## monolayer MgCl2 sliding on monolayer PtS2 from the antiparallel AbC AcB to the antiparallel AbC BaC configuration, stacking listed bottom to top, anions in uppercase, layers strained to a common in-plane lattice constant
DFT (LDA) results
remark: not checked against measurements
peak interlayer shear stress (out of AbC AcB stacking): 305 MPa

## bilayer of GaSe-type Ga2SeTe (Se-Ga-Ga-Te from the bottom) on SnSe2 sliding from AbC AbbA to AbC BccB stacking, stacking listed bottom to top, anions in uppercase, layers strained to a common in-plane lattice constant
r2SCAN+rVV10 results
remark: not checked against measurements; the shear stress is rough
peak interlayer shear stress (out of AbC AbbA stacking): 344 MPa

## an antiparallel bilayer of GaSe-type AlSe on SnS2 sliding from AbC AccA to AbC BaaB stacking, sites lettered from the bottom, anions in capitals, strained to a common lattice
DFT (LDA) results
remark: not checked against measurements
peak interlayer shear stress (out of AbC AccA stacking): 381 MPa

## a bilayer of WSSe (Se-W-S from the bottom) on WSSe (S-W-Se from the bottom) sliding from AbA BcB to AbA CaC stacking, under a vertical pressure of 4 GPa, sites lettered from the bottom, anions in capitals
r2SCAN+rVV10 results
remark: not checked against measurements
peak interlayer shear stress: 1001 MPa
2D elastic constant C11 of one layer: 145.4 N/m
2D elastic constant C12 of one layer: 30.0 N/m

## bilayer of GaSe-type GaInSe2 (Se-Ga-In-Se from the bottom) on SnSe2 sliding from AbC AbbA to AbC BccB stacking, stacking listed bottom to top, anions in uppercase, layers strained to a common in-plane lattice constant
DFT (LDA) results
remark: not checked against measurements
peak interlayer shear stress (out of AbC AbbA stacking): 485 MPa